First-principles data

compound  system  functional  remark  result
α-Al2O3(1-102) after fluorination, carrying 8.2 terminal and 8.2 bridging F atoms per nm²  surface O atom (bonded to 3 Al; 2.4 Å below the adsorbate-free surface's top heavy atom) beside reacted HfCl4 (split into Cl3Hf (on F) and Cl (on Al)), coverage 0.82 × 10¹⁴ cm⁻²  r2SCAN+rVV10  the surface is metastable, as it has a lower form; other products may be lower  shortest bond length O-Al 1.77 Å; longest bond length O-Al 1.84 Å
interstitial H in amorphous In-Ga-Zn-O with an In:Ga:Zn atomic ratio of 2:3:1  174-atom supercell, sample 3  HISS + transition-state theory with r2SCAN prefactors  a learned potential made the glass; the activation energy is too high, to judge by measurements  log10 of the diffusivity's Arrhenius prefactor in cm²/s (charge +1, 100 to 400 °C) -1.0